Calculated properties

We ran DFT-HSE06 on a (100)-oriented film of PtB (platinum monoboride) (about 8 Å thick, with cobalt in place of the outermost platinum) and found that its density of states within about 0.2 eV of the Fermi energy is 0.153 states/eV per atom, its DOS spin polarization near EF is -22.78 % and its maximum atom-resolved spin moment is 1.810 Bohr magnetons.

When rhombohedral MgZn3C4N8 (space group R-3m, rhombohedral) is calculated with DFT-HSE06, the hole conductivity effective mass (directional harmonic mean) is 0.682 m_0 and the excess enthalpy over a mechanical mixture of R-3m MgCN2 and R-3m ZnCN2 is 0.224 meV per atom.